First-principles data

| compound | symmetry | case | method | remark | result |
|---|---|---|---|---|---|
| orthorhombic Si<sub>2</sub>N<sub>2</sub>O | Cmc2<sub>1</sub> | Ti on the Si site (TiSi), charge -1, spin 1/2, about C1 symmetry, nucleus: Si with 1 O at 1.63 Å and 3 N at 1.67 to 1.74 Å, 3.23 Å from the atom with the most spin | HSE06 | - | site spin magnetisation (Voronoi-cell integration) 0.006 electrons; local s-channel spin population (PAW-sphere projection) 0.003 electrons; l = 1 component of the spin population in the atom's PAW sphere 0.003 electrons; d contribution to the site's PAW-sphere spin magnetisation 0.001 electrons |
| MoOBr4 adsorbed on Mo/Si-terminated tetragonal MoSi2(110) | - | - | RPBE//rev-vdW-DF2 | the same calculation in rev-vdW-DF2 missed its lab check | adsorption energy E<sub>ads</sub> (negative = bound) -3.54 eV; formation energy referenced to solid Mo and gas-phase HBr, H<sub>2</sub>O and H<sub>2</sub> -4.49 eV |
| SiO<sub>2</sub>/Si(110) | - | O atom (bonded to 2 Si at 1.61 Å with an angle of 152°; 2.2 Å from the defect's centre; 2.2 Å into the amorphous SiO2 from the interface) at an O vacancy (charge 0; 0.2 Å into the amorphous SiO2 from the interface) in a stack | r²SCAN ΔSCF on HSE06 geometries | atoms' shifts narrowly missed their lab check; one small model of the interface | change in the same atom's O 1s binding energy on introducing the defect -0.12 eV |
| cubic Si | Fd-3m | lead replacing silicon at the Shockley partial of 30° character, Burgers vector 1/6⟨112⟩, line along ⟨110⟩, glide plane (111), core structure: glide set, with its core atoms paired along the line, one defect per 15.4 Å of line | dielectric-dependent r²SCAN hybrid on r²SCAN geometries | the same calculation in r2SCAN missed its lab check | binding energy to the dislocation in charge state 0 (positive = attractive) 0.42 eV |
| Sn⁺ + OH + 2e⁻ product channel in the electron ionization of gas-phase Sn(OH) | - | - | r²SCAN-D4//ωB97X-D3(BJ) | not checked against measurements | thermochemical onset at 0 K 10.97 eV |
| Ruddlesden-Popper Ca3Hf2O7 | - | (001) film at -2% biaxial strain, space group Cmc21, the ideal Ruddlesden-Popper cell's axes a ≤ b | LDA | not checked against measurements | mean Hf polar displacement along the a axis 0.029 angstrom; average polar displacement of Hf along b 0.029 angstrom; average polar displacement of Hf along c 0.000 angstrom; formal-charge ionic polarization 12.1 μC/cm2 |
| amorphous phase of In-Ga-Zn-O with 2:1:2 cation stoichiometry | - | Zn atom (bonded to 4 O; 3.41 Å from the defect) at an O vacancy holding two H (charge 0; as two H on metals; the missing O was bonded to 3 In and 1 Ga; nearest metals Ga at 1.9 Å, In at 2.3 Å, In at 2.6 Å, In at 2.6 Å and Ga at 3.3 Å) | r2SCAN | not checked against measurements; a learned potential made the glass; with the core hole its sign may differ | Zn 1s binding energy shift in the initial-state approximation, relative to the Zn mean in the pristine film 0.41 eV; initial-state Zn 1s core-level binding energy shift relative to the same atom in the defect-free structure 0.08 eV |
| H⁺ elimination from CH<sub>3</sub>CHF⁺ in vacuum to yield C<sub>2</sub>H<sub>3</sub>F | - | parent molecule: 1-fluoroethyl radical | ωB97M-V//ωB97X-D3(BJ) | not checked against measurements | dissociation energy at 0 K 7.22 eV |
| the reaction CO* → C* + O* on Al-terminated θ-CuAl2(001) | - | - | r²SCAN+rVV10//rev-vdW-DF2 | the same calculation in rev-vdW-DF2 missed its lab check | activation energy (E<sub>a</sub>) relative to the adsorbed reactant state 0.15 eV; transition-state energy referenced to the vapour-phase reactant -0.65 eV |
| hexagonal Ru | P6<sub>3</sub>/mmc | interstitial F atom at a coherent twin interface on the (10-11) plane | RPBE on r²SCAN geometries | not checked against measurements | E<sub>seg</sub> at the most favorable fault site, negative for attraction to the fault -1.248 eV |
| alpha-Al2O3 | R-3c | Ga on Al's site next to a vacancy of Al, in the lowest form on its migration path | HSE06 | a rival form or path lies close; not checked against measurements | algebraically smallest eigenvalue of P<sub>ij</sub>, the elastic dipole tensor, in the -3 charge state with E<sub>F</sub> at the valence-band edge (positive if the crystal expands) 1.5 eV; middle of the three eigenvalues of the elastic dipole P, charge state q = -3, Fermi level pinned at the VBM, P > 0 for expansion 22.9 eV; most positive principal value of the elastic dipole tensor for charge state -3, Fermi level pinned at the VBM (positive for an expansive defect) 22.9 eV |
| aqueous conversion of [Co(C4H5O6)(H2O)4]⁺ (octahedral, quartet, ligand bound by 1 alcohol OH and 1 carboxyl O, protonated at alcohol O, carboxyl O and coordinated alcohol O) to [Co(C4H5O6)(H2O)3]⁺ (octahedral, quartet, ligand bound by 2 alcohol OH and 1 carboxyl O, protonated at carboxyl O and coordinated alcohol O ×2) | - | balanced by liquid water; ligand, in any protonation state: L-tartrate | PBE0-D3(BJ)/SMD//B3LYP-D4 with no outer waters | not checked against measurements | standard Gibbs energy change at 25 °C 12.1 kJ/mol |